First-principles data

formula & symmetry & case & theory & remark & result \\
\hline
Pt2S2SeTe & Pm & Bi substituting for Te, 1 in 8 & PBE & doubtful: it includes the strain energy of another functional's geometry & substitution energy E_sub 0.14 eV \\
monoclinic Pt₇PdGeSi₇ & Pm & - & r2SCAN & - & mean density of states in a window of roughly ±0.4 eV centred on E_F 0.237 states/eV per atom \\
monoclinic InGa₂Al₃As₆ & Pm & - & HSE06 & - & calculated widest band gap in the vicinity of the Fermi level 1.620 eV; calculated ε(lowest unoccupied) − ε(highest occupied) 1.620 eV \\
ScInAl2O6 & R3 & - & PBEsol & - & B_0 204 GPa \\